Relaxed structures from a DFT study of N2H4 adsorbed on bare bixbyite In2O3(111)

They can include metastable forms and reference structures, such as a clean host or a free molecule. Learned potentials proposed many of the starting structures, and made any amorphous part.

A slab (H4In48N2O72), relaxed in r2SCAN+rVV10 with the first 40 atoms held:
126
Lattice="14.3236 0 0 -7.1618 12.4046 0 0 0 25" pbc="T T F"
O -0.072 6.263 5
O 1.769 9.211 5
O -1.705 9.331 5
O 3.417 6.011 5.369
O -3.668 6.436 5.37
O 0.243 12.359 5.369
O 10.505 0.03 5.508
O 8.788 2.981 5.468
O 1.933 3.287 5.507
O 5.347 3.3 5.468
O 7.343 6.12 5.468
O 9.039 9.083 5.508
In -0.003 8.268 5.784
In 6.966 1.944 5.857
In 9.152 5.06 5.857
In 5.36 5.396 5.857
In -1.804 5.543 5.966
In 3.259 8.071 5.965
In -1.462 11.191 5.966
In 10.611 2.016 6.104
In 3.6 2.203 6.105
In 1.517 5.307 6.093
In 7.268 8.181 6.105
In -3.327 8.433 6.094
In 1.802 11.065 6.093
In 0.326 2.225 6.333
In -5.4 11.005 6.333
In 5.066 11.575 6.333
O 1.904 0.682 6.372
O 12.775 1.308 6.37
O 6.798 10.41 6.373
O 5.116 0.781 6.595
O 11.085 4.04 6.595
O 5.277 7.579 6.595
O -0.346 4.232 6.854
O 3.665 9.989 6.854
O -3.326 10.585 6.854
O 1.596 7.308 7.069
O -1.633 7.364 7.07
O 0.03 10.133 7.069
O 7.222 2.194 7.956
O 5.464 5.048 7.954
O 8.807 5.159 7.958
O 10.51 1.813 8.229
O 3.469 2.382 8.233
O 7.497 8.208 8.233
O 1.927 4.872 8.359
O -3.904 8.3 8.379
O 1.977 11.642 8.368
O 0.305 1.986 8.466
O -5.594 11.15 8.475
O 5.28 11.675 8.463
In 10.521 3.991 8.749
In 5.612 7.132 8.744
In 5.346 1.287 8.751
In 12.577 1.356 8.804
In 6.856 10.225 8.833
In 2.037 0.839 8.864
In -0.001 4.142 8.976
In 7.162 4.134 8.97
In -3.58 10.34 8.982
In 3.579 10.333 8.971
In 1.72 6.909 9.124
In -2.035 7.431 9.126
In 0.304 10.452 9.118
In 8.713 1.14 9.187
In 3.792 4.282 9.17
In 8.976 6.984 9.194
O -0.317 6.274 9.533
O 1.875 9.001 9.473
O -1.568 9.52 9.5
O -1.945 3.394 9.557
O 5.19 9.035 9.584
O -3.259 12.384 9.596
O 6.821 0.056 9.708
O 10.849 5.886 9.712
O 3.807 6.473 9.669
O 5.526 3.107 9.977
O 8.866 3.218 9.986
O 7.101 6.074 9.989
O 12.704 0.942 10.853
O 1.631 0.954 10.922
O 7.131 10.558 10.883
O 0.327 4.012 11.074
O -3.837 10.097 11.107
O 3.493 10.68 11.093
O 9.03 0.683 11.341
O 3.267 4.238 11.299
O 9.206 7.496 11.353
O 1.586 6.961 11.536
In 2.096 9.095 11.607
In -1.767 9.655 11.634
O 0.36 10.258 11.595
In -0.283 6.001 11.714
O -1.879 7.569 11.661
In 7.046 0.083 11.838
In -1.564 2.94 11.775
In 10.722 6.072 11.84
In 3.738 6.27 11.781
In 5.362 9.617 11.855
In -3.84 12.27 11.87
In 11.048 0.189 11.977
In 8.624 9.499 11.984
In 1.793 2.797 12.062
In 8.949 2.874 12.085
In 5.165 3.213 12.069
In 7.359 6.334 12.088
In -0.008 0.027 12.167
O -1.982 4.935 12.429
O 3.828 8.241 12.447
O -1.886 11.592 12.45
O 6.97 2.148 12.481
O 8.966 4.973 12.484
O 5.532 5.297 12.494
O 3.664 1.86 12.628
O 10.882 2.241 12.579
O 6.924 8.326 12.588
O -0.01 2.029 12.969
O -5.466 11.363 12.959
O 5.385 11.47 12.951
H -0.298 4.253 13.864
N 0.423 4.971 13.95
N 1.674 4.252 14.021
H 2.424 4.928 14.126
H 1.691 3.638 14.833
H 0.243 5.462 14.823

A slab (H4In48N2O72), relaxed in r2SCAN+rVV10 with the first 40 atoms held:
126
Lattice="14.3236 0 0 -7.1618 12.4046 0 0 0 25" pbc="T T F"
O -0.072 6.263 5
O 1.769 9.211 5
O -1.705 9.331 5
O 3.417 6.011 5.369
O -3.668 6.436 5.37
O 0.243 12.359 5.369
O 10.505 0.03 5.508
O 8.788 2.981 5.468
O 1.933 3.287 5.507
O 5.347 3.3 5.468
O 7.343 6.12 5.468
O 9.039 9.083 5.508
In -0.003 8.268 5.784
In 6.966 1.944 5.857
In 9.152 5.06 5.857
In 5.36 5.396 5.857
In -1.804 5.543 5.966
In 3.259 8.071 5.965
In -1.462 11.191 5.966
In 10.611 2.016 6.104
In 3.6 2.203 6.105
In 1.517 5.307 6.093
In 7.268 8.181 6.105
In -3.327 8.433 6.094
In 1.802 11.065 6.093
In 0.326 2.225 6.333
In -5.4 11.005 6.333
In 5.066 11.575 6.333
O 1.904 0.682 6.372
O 12.775 1.308 6.37
O 6.798 10.41 6.373
O 5.116 0.781 6.595
O 11.085 4.04 6.595
O 5.277 7.579 6.595
O -0.346 4.232 6.854
O 3.665 9.989 6.854
O -3.326 10.585 6.854
O 1.596 7.308 7.069
O -1.633 7.364 7.07
O 0.03 10.133 7.069
O 7.223 2.204 7.962
O 5.449 5.043 7.966
O 8.803 5.15 7.965
O 10.516 1.815 8.241
O 3.475 2.383 8.242
O 7.485 8.205 8.249
O 1.929 4.87 8.386
O -3.914 8.298 8.396
O 1.979 11.64 8.397
O 0.308 1.982 8.491
O -5.596 11.137 8.492
O 5.282 11.673 8.485
In 5.364 1.297 8.738
In 5.597 7.109 8.743
In 2.059 0.827 8.772
In 12.572 1.366 8.781
In 10.529 3.99 8.751
In 6.851 10.216 8.791
In -0.004 4.146 8.973
In 7.157 4.134 8.982
In -3.576 10.327 8.972
In 3.572 10.336 8.974
In 1.745 6.92 9.115
In -2.046 7.431 9.116
In 0.292 10.455 9.118
In 8.701 1.154 9.175
In 3.795 4.283 9.191
In 8.971 6.957 9.177
O -0.303 6.287 9.519
O 1.886 9.01 9.531
O -1.587 9.531 9.534
O -1.934 3.38 9.605
O 5.194 9.031 9.592
O -3.24 12.376 9.57
O 6.815 0.059 9.728
O 10.863 5.872 9.727
O 3.801 6.467 9.738
O 5.515 3.104 10.006
O 8.87 3.227 10.005
O 7.088 6.068 10.003
O 1.674 0.872 10.876
O 12.682 0.922 10.87
O 7.11 10.568 10.921
O 0.33 4.016 11.112
O -3.901 10.171 11.155
O 3.582 10.686 11.16
O 9.017 0.708 11.327
O 9.197 7.458 11.332
O 3.244 4.209 11.351
O 1.552 6.955 11.639
O -1.931 7.578 11.636
O 0.363 10.278 11.634
In -0.325 6.052 11.654
In 2.074 9.093 11.667
In -1.759 9.648 11.667
In -1.549 2.986 11.828
In 5.35 9.482 11.77
In -3.718 12.309 11.752
In -0.002 0.063 11.939
In 7.05 0.082 11.86
In 10.977 0.233 11.917
In 10.729 6.053 11.86
In 3.686 6.238 11.868
In 8.615 9.404 11.908
In 1.807 2.748 11.964
In 8.941 2.886 12.104
In 5.177 3.211 12.105
In 7.347 6.284 12.1
O 6.971 2.136 12.518
O -1.925 4.968 12.481
O 8.983 4.969 12.524
O 5.516 5.29 12.52
O 3.811 8.236 12.485
O -1.887 11.577 12.485
O 3.64 1.832 12.624
O 10.906 2.231 12.618
O 6.929 8.317 12.598
O 0.058 1.956 12.938
O -5.522 11.348 13.043
O 5.418 11.484 13.04
H -5.59 11.431 14.01
H 5.521 11.508 14.007
H 13.342 1.304 14.926
H 0.995 1.228 14.955
N 0.585 0.336 15.301
N 13.673 0.385 15.283
